Hf2TiTaN (P4/mmm) was studied in r2SCAN, where its electrons per atom (filled shells, N 2p) equals 4.1 and its band centre from the Fermi level (filled shells, N 2p) equals -5.05 eV. ZrVCl6 (P-31c) was studied in r2SCAN+U+rVV10, where its electron density of states mass equals 11 m_e, its effective density of conduction states at 300 K equals 8.6e+20 per cm³, its distance to the next conduction band of its spin equals 0.04 eV, its hole mass equals 27 m_e, its hole density of states mass equals 28 m_e and its effective density of valence states at 300 K equals 3.7e+21 per cm³. Within r2SCAN, SrSn2 (P-3m1) is found to have an interband ε2 (0.5 eV) of 10, an interband ε2 (0.75 eV) of 9.4, an interband ε2 (1 eV) of 10, an interband ε2 (1.25 eV) of 10, an interband ε2 (1.5 eV) of 10 and an interband ε2 (2 eV) of 20. Within r2SCAN+U, BaFeCr2O8 (C2/m) is found to have a mean field temperature of 48 K and a Curie Weiss temperature of 47 K. Within r2SCAN, Ag12ZnAl6 (R-3) is found to have a bulk modulus of 107 GPa. Within r2SCAN, beta-iron monoboride (Pnma) is found to have an absorption of a small sphere in water (400 to 700 nm) of 16 μm²/μm³ and an absorption of a small sphere in water (700 to 1350 nm) of 4.6 μm²/μm³. Within r2SCAN, Ni6SiB2 (Immm) is found to have a states at the Fermi level of 0.54 per eV per atom. Within HSE06, sodium hexachlorotantalate (NaTaCl6) (P2_1/c) is found to have a calculated least direct gap of 4.08 eV, a calculated band gap with spin-orbit coupling of 4.00 eV and a calculated least direct gap with spin-orbit coupling of 4.02 eV. Within r2SCAN, Ta3Mo2 (I4/mmm) is found to have a states at Fermi level with spin-orbit coupling of 0.85 per eV per atom. HoCoGe (Pnma) was studied in r2SCAN (remark: metallic, and in good metals electrons carry most of the heat), where its bulk over shear modulus equals 1.41, its longitudinal sound speed equals 4.21 km/s, its transverse sound speed equals 2.54 km/s, its mean sound speed equals 2.81 km/s, its Debye temperature equals 323 K and its minimum lattice thermal conductivity equals 0.77 W/(m K). Within r2SCAN, Zr3TiPd2 (Cmmm) is found to have a net moment of 0.00 μB per atom. Within r2SCAN+U shifted to the HSE06 gap, CrHfTiO6 (P4_2nm) is found to have a refractive index at long wavelengths of 2.51, an electronic permittivity of 6.30, a refractive index at 589 nm of 3.01, a birefringence at long wavelengths of 0.058, a birefringence at 589 nm of 0.330 and an onset of direct absorption at 1 per μm of 1.77 eV.